First-principles data

When C10H17Cl3CuN4O (P-1, triclinic) is calculated with r2SCAN+rVV10, the Vzz at the Cu nucleus is -10.8 ×10²¹ V/m², the asymmetry parameter of the electric field gradient at Cu is 0.45, the modulus of the copper nuclear quadrupole coupling e²Qq/h is 57.6 MHz, the highest nuclear quadrupole resonance frequency of copper is 29.8 MHz, the Vzz at the O nucleus is -13.8 ×10²¹ V/m² and the asymmetry parameter of the electric field gradient at O is 0.79.

When KNa3TcO5 (C2/m, monoclinic) is calculated with DFT-r2SCAN, the Vzz at the K nucleus is 1.77 ×10²¹ V/m², the asymmetry parameter of the electric field gradient at K is 0.13, the modulus of the potassium nuclear quadrupole coupling e²Qq/h is 2.59 MHz, the highest nuclear quadrupole resonance frequency of potassium is 1.30 MHz, the Vzz at the Tc nucleus is 22.4 ×10²¹ V/m² and the asymmetry parameter of the electric field gradient at Tc is 0.89.

When Y3PtAl3Sn2 (P-62m, hexagonal) is calculated with DFT-r2SCAN, the Vzz at the Sn nucleus is -17.7 ×10²¹ V/m² and the asymmetry parameter of the electric field gradient at Sn is 0.00.

We ran DFT-r2SCAN on Zr3N (R-3c, rhombohedral) and found that its Vzz at the Zr nucleus is -10.6 ×10²¹ V/m², its asymmetry parameter of the electric field gradient at Zr is 0.39, its modulus of the zirconium nuclear quadrupole coupling e²Qq/h is 44.9 MHz, its highest nuclear quadrupole resonance frequency of zirconium is 13.1 MHz, its Vzz at the N nucleus is -0.25 ×10²¹ V/m² and its asymmetry parameter of the electric field gradient at N is 0.00.

When Ti5VGa2 (P-4m2, tetragonal) is calculated with DFT-r2SCAN, the Vzz at the V nucleus is 3.18 ×10²¹ V/m², the asymmetry parameter of the electric field gradient at V is 0.22, the modulus of the vanadium nuclear quadrupole coupling e²Qq/h is 4.00 MHz, the highest nuclear quadrupole resonance frequency of vanadium is 0.854 MHz, the Vzz at the Ga nucleus is 0.79 ×10²¹ V/m² and the asymmetry parameter of the electric field gradient at Ga is 0.02.

We ran DFT-r2SCAN on LaNi2ZnAl4 (Immm, orthorhombic) and found that its Vzz at the Al nucleus is 1.94 ×10²¹ V/m², its asymmetry parameter of the electric field gradient at Al is 0.93, its modulus of the aluminum nuclear quadrupole coupling e²Qq/h is 6.89 MHz and its highest nuclear quadrupole resonance frequency of aluminum is 1.84 MHz.

When HfZrTi2N4 (P2/m) is calculated with DFT-r2SCAN, the Vzz at the Hf nucleus is -1.47 ×10²¹ V/m², the asymmetry parameter of the electric field gradient at Hf is 0.64, the modulus of the hafnium nuclear quadrupole coupling e²Qq/h is 120 MHz, the highest nuclear quadrupole resonance frequency of hafnium is 24.6 MHz, the Vzz at the Zr nucleus is 0.43 ×10²¹ V/m² and the asymmetry parameter of the electric field gradient at Zr is 0.89.

We ran r2SCAN+rVV10 on KCuGa2Cl8 (P-3, trigonal) and found that its Vzz at the K nucleus is -0.042 ×10²¹ V/m², its asymmetry parameter of the electric field gradient at K is 0.00, its modulus of the potassium nuclear quadrupole coupling e²Qq/h is 0.061 MHz, its highest nuclear quadrupole resonance frequency of potassium is 0.031 MHz, its Vzz at the Cu nucleus is -0.66 ×10²¹ V/m² and its asymmetry parameter of the electric field gradient at Cu is 0.00.